First-principles data

## B2 FeSi, +2% biaxial strain in the (110) plane, other dimensions held
r2SCAN meta-GGA results
calculated bandgap: 0.00 eV
lab value: FeSi (cubic): band gap 0.06 eV (approximate, at or below 100 K; gap disappears on warming)

## Cu3WAs2 (P-4m2, tetragonal)
DFT (PBEsol) results
calculated bandgap: 0.00 eV

## Si2C3 (I-4m2, tetragonal)
DD-RSH-CAM results
calculated bandgap: 2.30 eV

## InGaAlPTe3 (Cm, monoclinic)
SCAN results
calculated bandgap: 0.41 eV